{"compound": "Fe3Co4", "system": "slab model of the (001) surface, about 10 Å thick ({100} on the underlying cubic axes), with Pd for the outermost Co", "method": "vdW-DF-cx+SOC", "mean density of states in a window of roughly ±0.2 eV centred on EF [states/eV per atom]": 0.773, "highest spin magnetic moment among all atomic sites [Bohr magnetons]": 2.872, "largest single-atom μ_orb (magnitude) [Bohr magnetons]": 0.071}